{"formula": "YInGe2O7", "sg": "C2", "case": "+2% biaxial strain in the (001) plane, other dimensions held", "xc": "r2SCAN+rVV10+SOC", "strain energy [meV atom⁻¹]": 10.11, "average in-plane stress (σxx + σyy)/2 (tensile > 0) [GPa]": 5.884}
{"formula": "B6P2AsSb3", "sg": "P3m1", "case": "-0.8% biaxial strain in the (10-10) plane", "xc": "DFT (r2SCAN)", "strain energy [meV atom⁻¹]": 2.060, "average in-plane stress (σxx + σyy)/2 (tensile > 0) [GPa]": -2.755}
{"formula": "RbCd4P2As", "sg": "R-3m", "case": "+1% biaxial strain in the (0001) plane", "xc": "BEEF-vdW", "strain energy [meV atom⁻¹]": 1.166, "average in-plane stress (σxx + σyy)/2 (tensile > 0) [GPa]": 0.845}
{"formula": "Ti3MoCuNi", "sg": "I4/mmm", "case": "+2% biaxial strain in the (110) plane", "xc": "EAM (force field)", "remark": "doubtful: it relaxed to a cell whose proportions differ from the given one's by over 8%", "strain energy [meV atom⁻¹]": 5.191, "average in-plane stress (σxx + σyy)/2 (tensile > 0) [GPa]": 2.719}
{"formula": "In6P4SbAs", "sg": "Cm", "case": "-3% biaxial strain in the (010) plane", "xc": "DFT (PBEsol)", "strain energy [meV atom⁻¹]": 17.63, "average in-plane stress (σxx + σyy)/2 (tensile > 0) [GPa]": -3.470}
{"formula": "CsAlSe3", "sg": "Cc", "case": "+0.8% biaxial strain in the (001) plane", "xc": "DFT (r2SCAN)", "strain energy [meV atom⁻¹]": 0.224, "average in-plane stress (σxx + σyy)/2 (tensile > 0) [GPa]": 0.159}
{"formula": "Sn3Ge8Si", "sg": "P3m1", "case": "+2.25% shear strain between [11-20] and [0001]", "xc": "DFT (PBEsol)", "strain energy [meV atom⁻¹]": 1.212, "stress in shear [GPa]": 0.678}
{"formula": "In5As2Sb3", "sg": "R3m", "case": "+1.5% biaxial strain in the (11-20) plane", "xc": "r2SCAN+D4", "strain energy [meV atom⁻¹]": 4.076, "average in-plane stress (σxx + σyy)/2 (tensile > 0) [GPa]": 1.376}
{"formula": "ZnO", "sg": "F-43m", "case": "+0.8% biaxial strain in the (110) plane", "xc": "DFT (r2SCAN)", "strain energy [meV atom⁻¹]": 1.175, "average in-plane stress (σxx + σyy)/2 (tensile > 0) [GPa]": 1.834}
{"formula": "Al2B3N5", "sg": "R3m", "case": "-2.25% biaxial strain in the (0001) plane", "xc": "PET-MAD-S 1.6 (machine-learned potential)", "strain energy [meV atom⁻¹]": 17.38, "average in-plane stress (σxx + σyy)/2 (tensile > 0) [GPa]": -16.89}
{"formula": "Pd2Cl5F3", "sg": "Cm", "case": "-2.4% biaxial strain in the (001) plane", "xc": "DFT (PBEsol)", "strain energy [meV atom⁻¹]": 4.896, "average in-plane stress (σxx + σyy)/2 (tensile > 0) [GPa]": -1.806}
{"formula": "MgCdSe2", "sg": "R3m", "case": "-1.2% uniaxial strain along [0001]", "xc": "SevenNet-0 (machine-learned potential)", "strain energy [meV atom⁻¹]": 0.711, "σ (uniaxial, tension positive) [GPa]": -0.648}
{"formula": "Al4NSb3", "sg": "I-42m", "case": "+1.5% uniaxial strain along [110]", "xc": "DFT (r2SCAN)", "strain energy [meV atom⁻¹]": 1.704, "σ (uniaxial, tension positive) [GPa]": 1.570}
{"formula": "rock-salt aluminum nitride", "case": "+3.6% shear strain between [110] and [001]", "xc": "DFT (r2SCAN)", "strain energy [meV atom⁻¹]": 11.29, "stress in shear [GPa]": 12.23}
{"formula": "YN", "sg": "P63/mmc", "case": "+1.5% shear strain between [1-100] and [11-20]", "xc": "DFT (PBEsol)", "strain energy [meV atom⁻¹]": 0.212, "stress in shear [GPa]": 0.274}
{"formula": "CdCN2 (cadmium cyanamide)", "sg": "R-3m", "case": "+0.75% uniaxial strain along [11-20]", "xc": "DFT (PBEsol)", "strain energy [meV atom⁻¹]": 0.181, "σ (uniaxial, tension positive) [GPa]": 0.592}
{"formula": "In4AlP4Sb", "sg": "Imm2", "case": "+1.5% uniaxial strain along [010]", "xc": "r2SCAN+rVV10", "strain energy [meV atom⁻¹]": 1.620, "σ (uniaxial, tension positive) [GPa]": 1.324}
{"formula": "Al3P2As", "sg": "I-4m2", "case": "+1.5% biaxial strain in the (001) plane", "xc": "SCAN", "strain energy [meV atom⁻¹]": 3.806, "average in-plane stress (σxx + σyy)/2 (tensile > 0) [GPa]": 1.920}
{"formula": "ZnTiO3", "sg": "Cmc21", "case": "-1.5% uniaxial strain along [010]", "xc": "optB86b-vdW", "strain energy [meV atom⁻¹]": 1.271, "σ (uniaxial, tension positive) [GPa]": -2.328}
{"formula": "ScInGa2N4", "sg": "R-3m", "case": "+2.4% biaxial strain in the (0001) plane, other dimensions held", "xc": "PET-OMAD-S (machine-learned potential)", "strain energy [meV atom⁻¹]": 18.45, "average in-plane stress (σxx + σyy)/2 (tensile > 0) [GPa]": 10.91}
{"formula": "Mg5S3SeTe", "sg": "Imm2", "case": "+6.75% shear strain between [100] and [010]", "xc": "vdW-DF-cx", "strain energy [meV atom⁻¹]": 3.814, "stress in shear [GPa]": 0.717}
{"formula": "CdMgS2", "sg": "Pmn21", "case": "+1.2% uniaxial strain along [001]", "xc": "r2SCAN-L", "strain energy [meV atom⁻¹]": 0.259, "σ (uniaxial, tension positive) [GPa]": 0.361}
{"formula": "Sc2GaN3", "sg": "Immm", "case": "-1.2% biaxial strain in the (001) plane", "xc": "SG4", "strain energy [meV atom⁻¹]": 4.792, "average in-plane stress (σxx + σyy)/2 (tensile > 0) [GPa]": -5.865}
{"formula": "PtAg3", "sg": "Pm-3m", "case": "+3% uniaxial strain along [111]", "xc": "PET-OMAD-S (machine-learned potential)", "strain energy [meV atom⁻¹]": 7.094, "σ (uniaxial, tension positive) [GPa]": 4.787}
{"formula": "zinc-blende SiGe", "sg": "F-43m", "case": "+1% uniaxial strain along [110], other dimensions held", "xc": "MACE-MPA-0 (machine-learned potential)", "strain energy [meV atom⁻¹]": 0.923, "σ (uniaxial, tension positive) [GPa]": 1.349}
{"formula": "Al4NP3", "sg": "Amm2", "case": "+1.5% biaxial strain in the (001) plane", "xc": "PET-OMAD-S (machine-learned potential)", "strain energy [meV atom⁻¹]": 3.222, "average in-plane stress (σxx + σyy)/2 (tensile > 0) [GPa]": 1.947}
{"formula": "alpha-TiCr2", "case": "+1.5% biaxial strain in the (001) plane", "xc": "MACE-MPA-0 (machine-learned potential)", "strain energy [meV atom⁻¹]": 2.377, "average in-plane stress (σxx + σyy)/2 (tensile > 0) [GPa]": 1.900}
{"formula": "Ba2Mg2SeS3", "sg": "Pmm2", "case": "-1% uniaxial strain along [001]", "xc": "DFT (PBEsol)", "strain energy [meV atom⁻¹]": 0.668, "σ (uniaxial, tension positive) [GPa]": -0.846}
{"formula": "CaSn2", "sg": "P-3m1", "case": "+1.5% uniaxial strain along [11-20]", "xc": "LAK", "strain energy [meV atom⁻¹]": 0.482, "σ (uniaxial, tension positive) [GPa]": 0.342}
{"formula": "B27 titanium monosilicide", "case": "+1% biaxial strain in the (001) plane", "xc": "SevenNet-l3i5 (machine-learned potential)", "strain energy [meV atom⁻¹]": 2.657, "average in-plane stress (σxx + σyy)/2 (tensile > 0) [GPa]": 2.815}
{"formula": "SrAlGaB2O7", "sg": "R3", "case": "+3% biaxial strain in the (0001) plane", "xc": "DFT (PBEsol)", "strain energy [meV atom⁻¹]": 14.03, "average in-plane stress (σxx + σyy)/2 (tensile > 0) [GPa]": 5.258}
{"formula": "2H-tungsten diselenide", "case": "+6.75% shear strain between [1-100] and [11-20]", "xc": "r2SCAN+rVV10", "strain energy [meV atom⁻¹]": 23.50, "stress in shear [GPa]": 5.365}